Computed values

compound; symmetry; system; functional; result; experimental value
AlBrI2; P-1; -; SCAN0; calculated smallest valence-to-conduction band gap at the same k-point 5.293 eV; -
cubic tungsten; Fd-3m; +1.5% isotropic strain within the (001) plane; vdW-DF3-opt2; calculated Eg 0.0 eV; unstrained W (Im-3m): band gap = 0 eV (a metal, no gap)